Ta2Nb3V2B4C4 (Immm) by r²SCAN, at 300 K with vibrations → V(300 K) from r2SCAN with phonon contributions 10.33 Å³/atom
Ba2La2Zn13 (I4/mmm) by a learned potential, on slabs that it relaxed and DFT didn't → area-weighted surface energy of the Wulff shape (MLIP-relaxed slabs, no DFT relaxation) 0.83 J/m2, Wulff area fraction of the main facet family from slabs relaxed with a machine-learning potential but not with DFT 36 %, flatness of the Wulff construction from slabs optimized with a machine-learned interatomic potential and not with DFT 1.7, equilibrium morphology elongation (slabs optimised with an ML potential, not with DFT) 1, equilibrium morphology sphericity (slabs optimised by ML potential, not by DFT) 0.91
Ba2GaZrO5F (P4mm) by hybrid DFT (HSE06) → calculated energy gap 4.01 eV
Fe3AlSi5 (Cmm2) by DFT (r2SCAN) → magnetic moment per atom 0.00 Bohr magnetons per atom